Simulation summary

We ran RPBE//rev-vdW-DF2 on the reaction TiCpCl3* → TiCpCl2* + Cl* on Al-terminated γ-TiAl(110) (remark: may include the slab's own magnetism; only an estimate, as no saddle converged) and found that its activation energy from the adsorbed reactant is 0.37 eV and its saddle-point energy with respect to the gaseous reactant is 0.15 eV. We ran r2SCAN+rVV10//rev-vdW-DF2 on the reaction CCHCHCCCHCC* → CCHCHCCCHC* + C* on Ir(211) (remark: the same calculation in rev-vdW-DF2 missed its lab check) and found that its activation energy from the adsorbed reactant is 1.42 eV. When the reaction CH3NH2* → CH3* + NH2* on Al/Ni-terminated NiAl(110) is calculated with optB88-vdW//rev-vdW-DF2 (remark: the same calculation in rev-vdW-DF2 missed its lab check), the activation energy from the adsorbed reactant is 2.11 eV and the saddle-point energy with respect to the gaseous reactant is 1.00 eV. When the reaction CH2C(CH2)CH2O* → tmm* + O* on Ru(10-15) (tmm: trimethylenemethane) is calculated with r2SCAN+rVV10//rev-vdW-DF2 (remark: the same calculation in rev-vdW-DF2 missed its lab check), the activation energy from the adsorbed reactant is 0.89 eV. We ran optB88-vdW//rev-vdW-DF2 on the surface dissociation step CHNH* + * → CNH* + H* on Si/Ti-terminated Ti5Si3(0001) (remark: the same calculation in rev-vdW-DF2 missed its lab check; the program warned about an electronic state; the barrier may be too low, as DFT didn't follow the whole path) and found that its activation energy from the adsorbed reactant is 1.14 eV. We ran RPBE//rev-vdW-DF2 on the surface dissociation step CH4* + * → CH3* + H* on Al/Sc-terminated Al3Sc(111) and found that its activation energy from the adsorbed reactant is 1.56 eV and its saddle-point energy with respect to the gaseous reactant is 1.65 eV. We ran rev-vdW-DF2 on the reaction COOH* → CO2* + H* on Rh(211) (remark: this method missed its lab check) and found that its activation energy from the adsorbed reactant is 0.86 eV. We ran rev-vdW-DF2 on the reaction CHCHCHCH* → CHCHCHC* + H* on Si-terminated C54-TiSi2(111) (remark: this method missed its lab check) and found that its activation energy from the adsorbed reactant is 1.05 eV. We ran r2SCAN+rVV10//rev-vdW-DF2 on Mo(NH3)F4* → Mo(NH3)F3* + F* on the Mo/N-terminated β-Mo2N(001) surface (remark: the same calculation in rev-vdW-DF2 missed its lab check; may include the slab's own magnetism) and found that its activation energy from the adsorbed reactant is 1.44 eV. When the reaction BHCl2* → BCl2* + H* on Mo(321) is calculated with optB88-vdW//rev-vdW-DF2 (remark: the same calculation in rev-vdW-DF2 missed its lab check; a reactant or product has no intact minimum), the activation energy from the adsorbed reactant is 0.58 eV and the saddle-point energy with respect to the gaseous reactant is -1.83 eV. We ran RPBE//rev-vdW-DF2 on the reaction RuCp2* → Ru(Cp)* + (Cp)* on Ru/Si-terminated CsCl-type RuSi(110) (remark: the saddle is mainly another motion than the bond's breaking; the reactant is unbound in this method, so this means little) and found that its activation energy from the adsorbed reactant is 2.66 eV. We ran r2SCAN+rVV10//rev-vdW-DF2 on the reaction Al(N(CH3)2)Cl2* → AlCl2* + N(CH3)2* on Al-terminated θ-CuAl2(001) (remark: the same calculation in rev-vdW-DF2 missed its lab check) and found that its activation energy from the adsorbed reactant is 1.22 eV and its saddle-point energy with respect to the gaseous reactant is -1.24 eV. When the reaction Al(CH3CH(CH2)CH3)2* → Al(CH3CH(CH2)CH3)* + CH3CH(CH2)CH3* on Al-terminated RuAl(100) is calculated with rev-vdW-DF2 (remark: this method missed its lab check), the activation energy from the adsorbed reactant is 0.60 eV. We ran RPBE//rev-vdW-DF2 on dissociation of adsorbed CHC into adsorbed C2 and an adsorbed H atom on Si-terminated MnP-type RhSi(011) (axes b < a < c) and found that its activation energy from the adsorbed reactant is 1.90 eV. When the reaction Ni(Cp)* → Ni* + (Cp)* on Ni(111) is calculated with RPBE//rev-vdW-DF2, the activation energy from the adsorbed reactant is 1.14 eV. We ran optB88-vdW//rev-vdW-DF2 on the surface dissociation step SiCl2I2* + * → SiClI2* + Cl* on Ni/Si-terminated NiSi(111) (remark: the same calculation in rev-vdW-DF2 missed its lab check; a lower path, on which other bonds change too, may exist; only an estimate, as no saddle converged) and found that its activation energy from the adsorbed reactant is 0.49 eV and its saddle-point energy with respect to the gaseous reactant is -0.28 eV.